Simulation summary

When Zr2CBr2 MXene is calculated with r²SCAN, for the best-conducting or the mean polarisation, the lowest plasmon energy for the electric field along the most conductive direction or averaged over directions is 2.07 eV.
When Th7P8 (space group Fm-3m, cubic) is calculated with r²SCAN, for the best-conducting or the mean polarisation (remark: above a zero of ε1 at 1.23 eV that is too damped to count), the lowest plasmon energy for the electric field along the most conductive direction or averaged over directions is 12.32 eV.
When Cs2SbBr4 (space group I4/mmm) is calculated with r²SCAN+rVV10, for the best-conducting or the mean polarisation, the lowest plasmon energy for the electric field along the most conductive direction or averaged over directions is 2.41 eV.
We ran r²SCAN, for the best-conducting or the mean polarisation on Ni6Ga2B (space group Fm-3m, cubic) and found that its lowest plasmon energy for the electric field along the most conductive direction or averaged over directions is 10.06 eV.
When CaAu (space group Cmcm, orthorhombic) is calculated with r²SCAN+rVV10, for the best-conducting or the mean polarisation, the lowest plasmon energy for the electric field along the most conductive direction or averaged over directions is 8.22 eV.
We ran r²SCAN, for the best-conducting or the mean polarisation on CsKAu (space group Cmcm, orthorhombic) (remark: above a zero of ε1 at 1.09 eV that is too damped to count) and found that its lowest plasmon energy for the electric field along the most conductive direction or averaged over directions is 4.72 eV.
When niobium(IV) telluride (space group R-3m, rhombohedral) is calculated with r²SCAN+rVV10, for the best-conducting or the mean polarisation, the lowest plasmon energy for the electric field along the most conductive direction or averaged over directions is 18.23 eV.
We ran r²SCAN+rVV10, for the best-conducting or the mean polarisation on Hf4In3C2Cl2 (space group P-3m1, trigonal) (wavelength: 633, thickness: 10) and found that its lowest plasmon energy for the electric field along the most conductive direction or averaged over directions is 11.96 eV.
When Li2CaHg (space group Fm-3m, cubic) is calculated with r²SCAN+rVV10, for the best-conducting or the mean polarisation (remark: above a zero of ε1 at 2.78 eV that is too damped to count), the lowest plasmon energy for the electric field along the most conductive direction or averaged over directions is 7.04 eV.
We ran r²SCAN, for the best-conducting or the mean polarisation on Y2MgNi2 (space group P4/mbm, tetragonal) and found that its lowest plasmon energy for the electric field along the most conductive direction or averaged over directions is 12.54 eV.
When NiSbTe (space group P3m1, trigonal) is calculated with r²SCAN+rVV10, for the best-conducting or the mean polarisation, the lowest plasmon energy for the electric field along the most conductive direction or averaged over directions is 17.72 eV.
When CaAuIn (space group F-43m, cubic) (wavelength: 633, thickness: 10) is calculated with PBE, for the best-conducting or the mean polarisation, the lowest plasmon energy for the electric field along the most conductive direction or averaged over directions is 6.45 eV.
When LiIn3 (space group I4/mmm, tetragonal) is calculated with r²SCAN, for the best-conducting or the mean polarisation, the lowest plasmon energy for the electric field along the most conductive direction or averaged over directions is 11.34 eV.
When FeB-type YPt is calculated with r²SCAN, for the best-conducting or the mean polarisation (remark: above a zero of ε1 at 1.90 eV that is too damped to count), the lowest plasmon energy for the electric field along the most conductive direction or averaged over directions is 12.60 eV.
We ran PBEsol, for the best-conducting or the mean polarisation on Sr2PdGa3 (space group P-6m2, hexagonal) (wavelength: 633, thickness: 10) and found that its lowest plasmon energy for the electric field along the most conductive direction or averaged over directions is 11.32 eV.
When Ac2SnTe4Se3 (space group Ama2) (wavelength: 633, thickness: 10) is calculated with r²SCAN+rVV10, for the best-conducting or the mean polarisation (remark: above a zero of ε1 at 2.20 eV that is too damped to count), the lowest plasmon energy for the electric field along the most conductive direction or averaged over directions is 13.89 eV.
We ran r²SCAN, for the best-conducting or the mean polarisation on CaZn2Al3 (space group P6/mmm, hexagonal) and found that its lowest plasmon energy for the electric field along the most conductive direction or averaged over directions is 13.30 eV.
We ran r²SCAN+rVV10, for the best-conducting or the mean polarisation on Na2TaWO6 (space group P4/mmm, tetragonal) and found that its lowest plasmon energy for the electric field along the most conductive direction or averaged over directions is 1.81 eV.
We ran r²SCAN, for the best-conducting or the mean polarisation on niobium triselenide (space group P21/m, monoclinic) (wavelength: 633, thickness: 10) (remark: above a zero of ε1 at 2.30 eV that is too damped to count) and found that its lowest plasmon energy for the electric field along the most conductive direction or averaged over directions is 20.79 eV.
When LiAuSb (space group F-43m, cubic) is calculated with r²SCAN, for the best-conducting or the mean polarisation, the lowest plasmon energy for the electric field along the most conductive direction or averaged over directions is 2.46 eV.
We ran r²SCAN, for the best-conducting or the mean polarisation on Zr2Se3 (space group C2/c, monoclinic) and found that its lowest plasmon energy for the electric field along the most conductive direction or averaged over directions is 19.45 eV.
When CaNi2Si2 (space group I4/mmm, tetragonal) is calculated with r²SCAN, for the best-conducting or the mean polarisation (remark: above a zero of ε1 at 3.75 eV that is too damped to count), the lowest plasmon energy for the electric field along the most conductive direction or averaged over directions is 16.31 eV.
We ran PBEsol, for the best-conducting or the mean polarisation on KMoO3 (space group Pm-3m) (wavelength: 633, thickness: 10) and found that its lowest plasmon energy for the electric field along the most conductive direction or averaged over directions is 2.07 eV.
When HgCd2 (space group I4/mmm, tetragonal) is calculated with r²SCAN, for the best-conducting or the mean polarisation, the lowest plasmon energy for the electric field along the most conductive direction or averaged over directions is 7.38 eV.